First-principles data

Q: What does transition-state theory on r2SCAN+rVV10 give for the reaction O-H* + HfCp(OMe)3 → O-Hf(OMe)3* + CpH (HfCp(OMe)3 = (cyclopentadienyl)trimethoxohafnium) at a full inhibitor layer of aniline (bound by aniline + OH* → C6H6N* + H2O; 4.2 per nm²), less one molecule per cell, on a-HfO2 with a surface OH coverage of 6.7 per nm² (in-plane cell area 1.19 nm², pressure of the gas 10 Pa) (remark: not checked against measurements; a higher saddle may lie on the way; one patch of a glass that a learned potential made; the top may be a constrained point on the way into the layer; with estimated vibrations)?
A: The log10 of the net rate per site in s⁻¹ at 150 °C, ignoring competing reactions is -5.4, the log10 of the net rate per site in s⁻¹ at 250 °C, ignoring competing reactions is -6.1 and the log10 of the net rate per site in s⁻¹ at 350 °C, ignoring competing reactions is -6.6.

Task: estimate the r2SCAN+rVV10 result for the reaction Mn(EtCp)2 → Mn(EtCp)* + EtCp* (Mn(EtCp)2 = bis(ethylcyclopentadienyl)manganese) on bare TiN(100) (1.16 nm² cell) (remark: a structure isn't fully relaxed; crowded by its periodic images).
Answer: q_Bader of the reacting Mn atom at the transition state 0.86 e